First-principles data

[r²SCAN+rVV10] CdAlAsS (space group R3m): atomic volume = 24 Å³/atom
[r2SCAN meta-GGA] SrZrGeO5 (space group C2/c), (100) surface: valence band maximum below the vacuum level = 6.4 eV
[r²SCAN+U] Rb16CoFe15F48 (space group Fmmm): maximum on-site magnetic moment = 3.44 μ_B, magnetisation μ0M = 0.01 T, magnetic energy difference ΔE = E_other − EFM (lowest-energy other order) = -33 meV per magnetic atom
[the RPA on parting layers (on PBEsol's orbitals, with r²SCAN+rVV10's spacing and relaxation)] Bi2Sn3Te6 (space group R-3m): ACFDT-RPA exfoliation energy E_exf = 18.4 meV/Å^2
[r²SCAN+D4] ThCCl (space group C2/m): heat of formation = -1.5 eV atom⁻¹
[r2SCAN meta-GGA] orthorhombic potassium magnesium chloride: theoretical density = 2.34 g/cm3, energy above the lowest-energy combination of other phases = 9 meV/atom, cohesive energy Ec = 3.50 eV atom⁻¹ [lab value: density 2.34 g/cm³ (orthorhombic perovskite, single crystal, direct density measurement)]
[r²SCAN+rVV10] BaZn2O3 (space group Immm), (011) face: valence band maximum below the vacuum level = 3.3 eV
[r2SCAN meta-GGA] Pr2Pa2O7 (space group Fd-3m), neutral missing oxygen atom, oxygen-rich environment: ΔEf = 6.4 eV